Computed values

| Formula | Case | Method | Remark | BE(Hf 4f7/2) relative to E_vac of the surface prior to adsorption (single-line experimental calibration) [eV] |
|---|---|---|---|---|
| hydroxylated (001) surface of monoclinic HfO2 with 7.6 bridging OH groups per nm² | surface Hf atom (bonded to 6 O, and to O of the adsorbate; 1.1 Å below the adsorbate-free surface's top heavy atom) beside reacted HCOOH (split into CHO2 (on Hf) and H (on O)), coverage 0.95 per nm² | PBEsol ΔSCF on r2SCAN+rVV10 geometries | its lab check passed, but had no case like this; its calibration, in a metal, may not carry over; other products may be lower; less sure for a transition metal in a compound | 21.40 |